Calculated properties

formula & space group & case & theory & remark & result \\
\hline
a-In–Ga–Zn–O with cation ratio In:Ga:Zn = 1:3:6 & - & O atom (bonded to 2 In and 1 Zn; 2.99 Å from the defect) at an O vacancy holding two H (charge 0; as two H on metals; the missing O was bonded to 1 Ga and 3 Zn; nearest metals Zn at 2.0 Å, Zn at 2.1 Å, Ga at 2.6 Å, Zn at 2.8 Å and Zn at 3.3 Å) & r2SCAN & not checked against measurements; a learned potential made the glass; with the core hole its sign may differ & initial-state O 1s binding energy relative to the average for oxygen in the defect-free film -0.55 eV; change in the atom's initial-state O 1s binding energy on introducing the defect -0.34 eV \\
alpha-cristobalite SiO2 (101) surface, single silanol coverage 4.9 /nm² & - & reaction O-H* + SiMe3(OMe) + NH3 → O-SiMe3* + MeOH + NH3 (first ligand exchange), 1.63 nm² slab cell & rev-vdW-DF2//r2SCAN+rVV10 & not checked against measurements & energy of co-adsorbing both molecules ahead of reaction (negative when bound) -1.46 eV; ΔE_rxn from the separated reactants to the separated products -0.29 eV; overall reaction energy at the best site found, separated reactants to separated products -0.42 eV; energy change from separated reactants to products still adsorbed on the surface -1.30 eV; energy required to desorb both gaseous products 1.01 eV \\
pentatitanium trisilicide & P6_3/mcm & point defect V_Ti & PBEsol + transition-state theory with r2SCAN vibrations & the same calculation in r2SCAN missed its lab check on diffusion in compounds & log₁₀(D_d / cm² s⁻¹) of the defect itself at 300 °C, perpendicular to the c axis -27.3 \\
H2O2 + Sn(OH)3(OSn(OH)3) → Sn(OH)3(OOH) + Sn(OH)4 (in water) & - & undissociated species, c = 1 mol/L, pure H2O as implicit solvent only & PBE0-D3(BJ)/SMD//B3LYP-D4 & checked against only a few measurements & Gibbs free energy of reaction at 25 °C 9.1 kJ mol⁻¹ \\
IGZO & P2/m & Al_Ga–Si_Ga center, Ga and Zn ordered in rows, charge +1, C1 but nearly Cs symmetry, local vibrational mode: the highest of 6, mainly a stretch of O-Si & r2SCAN & - & mode kinetic energy fraction on O at 1.63 Å from the defect's Si 0.52; KE(defect Si)/KE(mode) 0.41 \\
copper & Fm-3m & molybdenum impurity atom on the (100) facet, surface: vicinal (9 -1 1), unreconstructed, step direction: [011], terrace width: 11.4 Å, line density: 1 Mo per 7.6 Å of step, site: terrace center, top layer, substituting Cu & PBEsol & - & height relative to the unrelaxed terrace 0.12 Å; shortest Mo-Cu interatomic distance 2.57 Å \\
gas-phase dissociative ionization e⁻ + Hf(NMe2)2(OH) → Hf(NMe2)(OH)⁺ + NMe2 + 2 e⁻ & - & - & PBE0-D3(BJ)//ωB97X-D3(BJ) & not checked against measurements & 0 K thermochemical threshold energy 9.66 eV \\
diamond cubic silicon & Fd-3m & Fe_i–H_i center, charge +1, spin 1, about Cs symmetry, nucleus: Si with 1 H at 1.64 Å, 4 Si at 2.36 to 2.55 Å and 1 Fe at 2.44 Å, 2.44 Å from the atom with the most spin & HSE06 & the isotropic part lacks core polarization & eigenvalue of A(²⁹Si) closest to zero 18.7 MHz; ²⁹Si principal hyperfine coupling constant (intermediate in magnitude) 24.3 MHz; largest-magnitude principal component of A(²⁹Si) 29.2 MHz \\
CH2C(OH)CHCO* dissociation to CH2C(O)CHCO* + H* at the (0001) surface of ruthenium & - & - & harmonic transition-state theory on r2SCAN+rVV10//rev-vdW-DF2 & the same calculation in rev-vdW-DF2 missed its lab check on barriers & log10(k_f/s⁻¹) at 200 °C 9.1; log10(k_f/s⁻¹) at 300 °C 9.7; log10(k_f/s⁻¹) at 400 °C 10.2; log10 of the reverse rate constant in s⁻¹ at 300 °C, per site at unit coverages 3.6; common logarithm of the reaction probability per molecule striking the surface from the gas at 300 °C 0.0 \\
O-site N in amorphous In-Zn mixed oxide ([In]:[Zn] = 1:1) & - & O site whose first shell was Zn (1.97, 1.98, 2.02 Å) and In (2.21 Å), electron chemical potential at the CBM, atomic chemical potentials set by ½N2 and ½O2 & HISS & a learned potential made the glass; not checked against measurements, and a related check on crystals missed; a single hole may be bound too weakly; one site in one model & formation energy in charge state 0 5.00 eV \\
wurtzite ZnO & P63mc & Si on Zn's site next to a vacancy of Zn, charge +1, spin 1/2, about C1 symmetry, nucleus: Zn with 4 O at 1.93 to 2.01 Å, 2.01 Å from the atom with the most spin & PBEsol on HSE06 geometries & the isotropic part lacks core polarization & ⁶⁷Zn isotropic hyperfine interaction A_iso -13.3 MHz; ⁶⁷Zn anisotropic hyperfine constant b (A∥ = a + 2b) 2.56 MHz \\
gas-phase DEA reaction AlH(PH3) + e⁻ → Al(PH3) + H⁻ & - & - & r2SCAN-D4//ωB97X-D3(BJ) & not checked against measurements & 0 K thermochemical threshold energy 2.13 eV \\
a-In–Ga–Zn–O with cation ratio In:Ga:Zn = 5:1:6 & - & O atom (neighbours Zn at 1.98 Å (which has 4 O), Zn at 1.98 Å (4 O), Zn at 2.04 Å (4 O), In at 2.09 Å (5 O); 3.14 Å from the defect) at an O vacancy holding one H (charge +1; as H on metal; the missing O was bonded to 1 In, 1 Ga and 1 Zn; nearest metals Zn at 1.8 Å, Ga at 2.0 Å, In at 2.7 Å, Zn at 3.3 Å and Zn at 3.4 Å) & r2SCAN & not checked against measurements; a learned potential made the glass; without the cell's charged background, about 0.2 eV higher per unit of positive charge; with the core hole its sign may differ & initial-state O 1s binding energy relative to the average for oxygen in the defect-free film 0.07 eV; change in the atom's initial-state O 1s binding energy on introducing the defect -0.16 eV \\
amorphous In-Ga oxide (In:Ga = 1:5) & - & Ga atom (neighbours O at 1.83, 1.85 and 1.87 Å; nearest metal Ga at 2.71 Å; 1.9 Å from the defect) with the most spin in its sphere at an O vacancy (charge +1; the missing O was bonded to 3 Ga; nearest metals Ga at 1.5 Å, Ga at 1.9 Å, Ga at 2.1 Å, Ga at 3.2 Å and Ga at 3.5 Å) & LAK on r2SCAN geometries & a learned potential made the glass; this form is never the stable one in HSE06 & local s spin magnetization inside the PAW sphere 0.118 electrons; p spin population ρ_p inside the atom's PAW sphere 0.130 electrons; d contribution to the atomic spin moment inside the PAW sphere 0.002 electrons \\
NiSnY & Pnma & DFT-r2SCAN optimised structure, b_0 < a_0 < c_0 & r2SCAN & - & Fermi velocity averaged over the Fermi surface 4.48 ×10⁵ m/s \\
a-In–Ga–Zn–O with cation ratio In:Ga:Zn = 1:1:2 & - & Ga atom (bonded to 4 O at 1.82 to 1.88 Å), defect-free quenched configuration #2 & LAK on r2SCAN geometries & such values missed their lab check; a learned potential made the glass & C_Q(⁷¹Ga) 15.7 MHz \\
the aqueous cleavage of the Si-O bond of SiF3-OB(OH)3⁻ (a cluster model of borosilicate glass) by acid hydrolysis with H3O⁺ & - & 3 further explicit waters, etchant at 1 mol/L, associative path & ωB97M-V/SMD//B3LYP-D4 & this method missed its lab check & free energy of adduct intermediate IM3 with respect to the isolated reactants at 25 °C 0.1 kJ mol⁻¹; free energy of the Si–O bond-breaking transition state TS4 relative to the isolated reactants at 25 °C 12.4 kJ mol⁻¹; free energy of the product complex with respect to the isolated reactants at 25 °C 0.6 kJ mol⁻¹ \\
AlBr2I* ⟶ AlBrI* + Br* at the Al-terminated (110) facet of γ-phase TiAl & - & - & optB88-vdW//rev-vdW-DF2 & the same calculation in rev-vdW-DF2 missed its lab check & forward barrier E_a,fwd, referenced to the adsorbed reactant 0.07 eV; E_TS relative to the gas-phase reactant -2.09 eV \\
amorphous In-Ga-Zn oxide (In:Ga:Zn = 1:2:1) & - & O atom (bonded to 2 Ga and 1 Zn; 3.70 Å from the defect) at interstitial H (charge -1; as H on metal; nearest metals In at 1.8 Å, In at 2.6 Å, In at 3.2 Å, In at 3.4 Å and Ga at 3.4 Å) & r2SCAN & not checked against measurements; a learned potential made the glass; usually not the lowest form at this charge; without the cell's charged background, about 0.2 eV higher per unit of positive charge; with the core hole its sign may differ & initial-state O 1s binding energy relative to the average for oxygen in the defect-free film 0.30 eV; change in the atom's initial-state O 1s binding energy on introducing the defect -0.06 eV \\
Al(CH3CH(CH2)CH3)F2* on Al-terminated Al3Ti(110) & - & - & detailed balance with unit sticking on RPBE//rev-vdW-DF2 & the same calculation in rev-vdW-DF2 missed its lab check on binding energies & lg(k_des/s⁻¹) at T = 200 °C 7.3; lg(k_des/s⁻¹) at T = 300 °C 9.1; lg(k_des/s⁻¹) at T = 400 °C 10.4 \\
unsupported 5-cation-layer slab model of the (0001) surface of α-Al2O3 (corundum, R-3c) & - & indices based on a 4.8 × 4.8 × 13.0 Å unit cell, bare surfaces & r2SCAN+rVV10 & not checked against measurements & surface stress f_xx (x along the 4.75 Å cell edge, tensile > 0) -4.42 N/m; surface stress f_⊥ (perpendicular to the 4.75 Å cell edge, positive for tension) -4.42 N/m; absolute value of the shear surface stress τ_xy with x parallel to the 4.75 Å lattice vector 0.00 N/m \\
interstitial H near SiO2 on Si-strained Si0.75Ge0.25(001) & - & Si0.75Ge0.25, 0.9 Å from interface 2, bonding to Si: 2 at charge +1, 1 at charge -1 & HSE06 & one site in one model & total spin magnetisation in charge state -1 0.00 μ_B; length of the shortest bond formed by the H atom, with Si, charge state -1 1.539 Å; q_IAO(H), charge state -1 -0.19 e \\
the gas-phase dissociation SiMe2(SiH3) → SiMe2 + SiH3 & - & - & PBE0-D3(BJ)//ωB97X-D3(BJ) & not checked against measurements & bond dissociation energy at 0 K 2.46 eV \\
the second transition state in the aqueous cleavage of the Si-O bond of Si(OH)3-OH by HF & - & 1 further explicit water, etchant at 1 mol/L, associative path; at this point: Si-O breaks & B3LYP-D4/C-PCM & - & distance between the central Si and the leaving O 2.221 Å; absolute value of the imaginary frequency 117 cm-1 \\